| Compound | Case | Theory | Remark | Result |
|---|---|---|---|---|
| otherwise H-covered Si(001)-2×1 | band of the antisymmetric Si-H stretch of SiH3 bonded to Ge (2 modes per cell) at the reacting site after the step SiH3CH3(g) → SiH3* + CH3* (at the two atoms of one dimer (bare Si and bare Ge)), 2.4 nm² cell | rev-vdW-DF2 | not checked against measurements; the product may have lower forms | infrared intensity (per cell, field normal to the surface) 2.6 km/mol |
| β-Si3N4(0001) with 6.0 NH2/nm² and 6.0 NH/nm² | band of the antisymmetric Si-N stretch of NH bonded to two Si (3 modes per cell) at the reacting site before the step N-H* + HfI4 → N-HfI3* + HI, cell area 1.5 nm² | DFT (PBEsol) | not checked against measurements; less sure, as it couples to atoms that were held; rough, from few k-points | infrared intensity (per cell, summed over both in-plane directions) 1200 km/mol |
| (101)-oriented alpha-cristobalite SiO2 with 4.9 Q3 Si-OH surface sites per nm² | band of the O-H stretch of weakly hydrogen-bonded OH bonded to Si (the lower in wavenumber of 2 such; 2 modes per cell) at the reacting site before the step O-H* + SiMe3(NC4H8) → O-SiMe2(NC4H8)* + CH4, cell area 1.6 nm² | DFT (PBEsol) | not checked against measurements | infrared intensity (per cell, field normal to the surface) 28 km/mol |
| amorphous InGaZnO4 with a surface OH density of 6.9 nm⁻² | band of the skeletal bend at N bonded to two C and Si (mixed with the torsion of CH3 bonded to C; skeletal bend at CH2 bonded to C and N; the 3rd highest in wavenumber of 3 such; one mode per cell) at the reacting site before the step O-SiH2(NEt2)* + H2O → O-SiH2(OH)* + HNEt2 (earlier: SiH2(NEt2)2 binds at O-H and loses NEt2 as HNEt2), cell area 1.2 nm² | r²SCAN+rVV10 | not checked against measurements; one small patch, and a learned potential made the glass | infrared intensity (per cell, field normal to the surface) 0.0 km/mol |
| α-Al2O3(0001) (hydroxylated, bridging OH: 15.3 nm⁻²) | band of the Al-O stretch of OH bonded to two Al and Hf (the higher in wavenumber of 2 such; one mode per cell) at the reacting site before the step O-H* + (O)2HfCl2* → (O)3HfCl* + HCl (earlier: HfCl4 binds at O-H and loses Cl as HCl, then the grafted group loses Cl as HCl to another O-H), cell area 1.4 nm² | DFT (PBEsol) | not checked against measurements; less sure, as it couples to atoms that were held | infrared intensity (per cell, field normal to the surface) 23 km/mol |
| Ru(0001) with no preadsorbed species | band of the skeletal bend at C bonded to O and Ru (mixed with the skeletal bend at Ru bonded to C and 9 Ru; 2 modes per cell) at the reacting site after the step Ni(CO)4 → Ni(CO)3* + CO*, cell area 1.0 nm² | r²SCAN+rVV10 | not checked against measurements; the product may have lower forms | infrared intensity (per cell, field normal to the surface) 0.0 km/mol |
| hydroxylated monoclinic HfO2(001), with 7.6 bridging OH per nm² | band of the antisymmetric Hf-O stretch of OH bonded to two Hf (mixed with the symmetric Hf-O stretch of OH bonded to two Hf; bend of OH bonded to two Hf; 4 modes per cell), 1.1 nm² cell | rev-vdW-DF2 | not checked against measurements; less sure, as it couples to atoms that were held | infrared intensity (per cell, field normal to the surface) 0.9 km/mol |
| Mo(110) with no preadsorbed species | band of the antisymmetric W-F stretch of F bonded to Mo and W (the lower in wavenumber of 2 such; one mode per cell) at the reacting site before the step WF4* → WF3* + F* (earlier: WF6 dissociates at its bond to F, then the fragment gives F to the face), cell area 1.1 nm² | r²SCAN+rVV10 | not checked against measurements | infrared intensity (per cell, field normal to the surface) 0.5 km/mol |
| iridium(111) carrying a quarter monolayer of oxygen in fcc hollows, (2×2) | band of the bend of CH bonded to two C and Ru (mixed with the C-C stretch of CH bonded to two C and Ru; the 5th highest in wavenumber of 7 such; 7 modes per cell) at the reacting site after the step RuCp2 → C10H9Ru* + H* (RuCp2 dissociates at a C-H bond of a ring), cell area 1.0 nm² | rev-vdW-DF2 | not checked against measurements; the product may have lower forms | infrared intensity (per cell, field normal to the surface) 3.5 km/mol |